Computed values

C21H10BrClMnNO4 [P-1] | r²SCAN+rVV10 | volume: 11.9 Å³ per atom
RhPt6Cu [C2/m] | r2SCAN | total magnetic moment per atom: 0.28 μ_B/atom
AlCrTe4 [P2/m] | r²SCAN+rVV10 | total magnetic moment per atom: 0.00 μ_B/atom
Rb4BrCl3 [Cmmm] | r²SCAN+rVV10 | formation energy: -2.20 eV/atom
Ag2ZnF8 [P4/mcc] | r2SCAN | C11: 53.5 GPa | C12: 25.2 GPa | C13: 32.7 GPa | C33: 136 GPa | C44: 26.2 GPa | C66: 26.1 GPa
Mg4MnPt5 [P4/mmm] | r2SCAN | plasma energy: 5.03 eV | RMS Fermi velocity: 8.12 ×10⁵ m/s | bulk resistivity × electron mean free path: 17.0 ×10⁻¹⁶ Ω m² | minimum plasma frequency: 4.48 eV | largest principal plasma frequency: 5.29 eV | electrical resistivity times electron mean free path (ρ·λ) for transport along the best axis: 16.1 ×10⁻¹⁶ Ω m²
Rb2H4TeO6 [C2/c] | r²SCAN+rVV10 | VB1–VB2 splitting: 0.00 eV
WMo3Se4S4 [P-6m2] | r²SCAN+rVV10 | theoretical energy band gap: 0.61 eV
C6H12N10O3 [P-1] | r²SCAN+rVV10 | shortest H–O bond length: 0.98 Å | shortest H–N bond length: 1.01 Å | shortest C–H bond length: 1.08 Å | shortest C–O bond length: 1.23 Å | N–N nearest-neighbor distance: 1.29 Å | shortest C–N bond length: 1.32 Å
AcBeThN3 [P21/m] | HSE06 | theoretical energy band gap: 1.45 eV
Mg2Ga9Al [P4/mmm] | r2SCAN | bulk modulus: 60 GPa
Sr2C2At [C2/c] | r²SCAN+rVV10 | real part of the relative permittivity at 633 nm: 3.2 | imaginary relative permittivity (2nk) at 633 nm: 2.7
C2H6O6P2Pu [P21/c] | r²SCAN+rVV10 | volume: 11.6 Å³ per atom
Fe5Ge3 [Cmcm] | r2SCAN | D(E_F): 0.53 per eV per atom
BaAg2Zn2 [I4/mmm] | r2SCAN | C11: 82.4 GPa | C12: 27.0 GPa | C13: 42.9 GPa | C33: 66.6 GPa | C44: 21.6 GPa | C66: 5.1 GPa
NbPd14In [P4/mmm] | r2SCAN | Im ε_inter at ħω = 3 eV: 13 | Im ε_inter at ħω = 5 eV: 5.6